Simulation summary

orthorhombic ZnHOF (No. 31) was studied in r²SCAN+D3(BJ)-ATM, where its ε(0) equals 8.9.
rhombohedral CdAs$_{2}$PbO$_{6}$ (No. 146) (on the lattice of CdSb2PbO6) was studied in r2SCAN, where its ε(0) equals 9.4.
Within PBEsol, orthorhombic SrGa$_{2}$Se$_{2}$Te$_{2}$ (No. 66) (on the lattice of BaGa2Se2Te2) (remark: doubtful) is found to have an ε(0) of 13.7.
Within PBEsol+D4, tetragonal RbKMgH$_{4}$ (No. 107) (at 10 GPa) is found to have an ε(0) of 6.3.
Within r2SCAN, rhombohedral NaAgC$_{2}$N$_{2}$ (No. 166) is found to have an ε(0) of 4.7.
Al2Te3 (Cc) (at 2 GPa) was studied in PBEsol (remark: doubtful), where its ε(0) equals 11.9.
Experiment gives YInO3 (hexagonal, P63cm) at ambient pressure a static permittivity of 10 (298 K, impedance analysis). Within PBEsol, orthorhombic YInO$_{3}$ (No. 62) (at 3 GPa) is found to have an ε(0) of 41.0.
In experiments on unstrained CaO (Fm-3m), the static permittivity is 11.8 (283 K, at 2 MHz). Within LDA, rocksalt CaO (No. 225) (+0.8% biaxial strain in the (111) plane) is found to have an ε(0) of 15.2.
As measured, unstrained ZnS (phase not stated) has a static permittivity of 8.3 (bulk value). 15R-ZnS (R3m) (+3.6% uniaxial strain along [11-20], other dimensions held) was studied in r2SCAN, where its ε(0) equals 8.9.
orthorhombic ZnSiO$_{3}$ (No. 38) was studied in PBEsol, where its ε(0) equals 6.1.
tetragonal FrNa$_{2}$AsS$_{4}$ (No. 121) was studied in PBEsol, where its ε(0) equals 7.5.
tetragonal PoGa$_{2}$S$_{4}$ (No. 87) (+3.6% biaxial strain in the (001) plane, other dimensions held) was studied in PBEsol, where its ε(0) equals 13.0.